Task: estimate the r2SCAN+rVV10 result for a zinc-blende AgI(110)/zircon-type HfSiO₄(101) junction.
Answer: work of separation 0.60 J/m², shortest distance across 2.34 Å and interface dipole 0.75 eV